First-principles data

[PBEsol, with faces that a learned potential relaxed and DFT didn't] Mg2Ir5B2Sb [P4/mbm]: energy of formation of a 5 nm nanocrystal based on surface slabs optimised with an ML potential instead of DFT = -0.169 eV/atom
[r2SCAN, with faces that a learned potential relaxed and DFT didn't] NaNiF3 [Cmcm]: energy of formation of a 5 nm nanocrystal based on surface slabs optimised with an ML potential instead of DFT = -2.500 eV/atom
[PBEsol, with faces that a learned potential relaxed and DFT didn't] Sc2Rh5B2Sb [P4/mbm]: energy of formation of a 5 nm nanocrystal based on surface slabs optimised with an ML potential instead of DFT = -0.623 eV/atom
[r2SCAN, with faces that a learned potential relaxed and DFT didn't] NiZr2S4 [P-3m1]: energy of formation of a 5 nm nanocrystal based on surface slabs optimised with an ML potential instead of DFT = -1.457 eV/atom
[r2SCAN, with faces that a learned potential relaxed and DFT didn't] Ce2N2BrCl [P4mm]: energy of formation of a 5 nm nanocrystal based on surface slabs optimised with an ML potential instead of DFT = -1.946 eV/atom
[PBEsol, with faces that a learned potential relaxed and DFT didn't] Mg3HfB4 [P-6m2]: energy of formation of a 5 nm nanocrystal based on surface slabs optimised with an ML potential instead of DFT = -0.263 eV/atom
[BEEF-vdW, with faces that a learned potential relaxed and DFT didn't] Os2Pt2Ag [P-3m1], face: (0 0 1): energy of formation of a 5 nm nanocrystal based on surface slabs optimised with an ML potential instead of DFT = 0.348 eV/atom
[r2SCAN, with faces that a learned potential relaxed and DFT didn't] paraelectric BaAl2O4: energy of formation of a 5 nm nanocrystal based on surface slabs optimised with an ML potential instead of DFT = -3.145 eV/atom